{"formula": "low-cristobalite SiO2(101) (single-silanol coverage: 4.9 nm⁻²)", "case": "band of the Si-O stretch of OH bonded to Si (mixed with the bend of OH bonded to Si; motion of the slab's own bonds; 5 modes per cell) at the reacting site before the step Y-O-H* + HfCl4 → Y-O-HfCl3* + HCl (earlier: YCp3 binds at O-H and loses Cp as CpH, then H2O replaces the grafted group's Cp with OH, releasing CpH (twice)), 1.6 nm² per periodic cell", "xc": "rev-vdW-DF2", "remark": "such values missed their lab check in r2SCAN+rVV10; one OH had gained or lost an atom beforehand, which the equation doesn't show", "intensity-weighted ⟨ν̃_harm⟩ [cm^-1]": 904}